First-principles data

Q: What does r2SCAN give for ScSn<sub>3</sub> (Pm-3m, #221)?
A: The bulk modulus is 65 GPa.

Q: What does r2SCAN give for Sc<sub>2</sub>ZrN<sub>3</sub> (P-3m1, #164)?
A: The energy of formation is -2.13 eV/atom.

Task: estimate the r2SCAN with spin-orbit coupling result for MgSn<sub>2</sub>As<sub>2</sub> (Cmc2<sub>1</sub>, #36).
Answer: band gap by r2SCAN with spin-orbit coupling 0.09 eV

Q: What does PBEsol, with HSE06's band energies give for CsErTe<sub>2</sub> (R-3m, #166)?
A: The momentum relaxation time of holes is 10 fs, the hole mobility from full matrix elements, along the best axis is 43 cm²/(V s), the size of the Seebeck coefficient with 10¹⁸ holes per cm³, by that model is 490 μV/K, the holes' density-of-states mass on HSE06's bands is 1.04 mₑ, the weighted hole mobility, the mobility times the density-of-states mass to the power 3/2 is 34 cm²/(V s) and the hole mobility in the basal plane, where the crystal is tetragonal, trigonal or hexagonal is 43 cm²/(V s).